DFT results

Compound & System & Method & Si-N Wiberg bond order (bond to the leaving group) & Intrinsic atomic orbital charge on the central Si [e] & Intrinsic atomic orbital charge on the leaving N [e] \\
\hline
transition state 2 of the aqueous Si(NH2)3-NHSiF3 + H3PO4 reaction (Si-N cleavage, silicon nitride cluster model) & 3 further explicit waters, etchant at 1 mol/L, associative path; at this point: 3 H transfers & ωB97M-V/SMD//B3LYP-D4 & 0.68 & 1.72 & -1.21 \\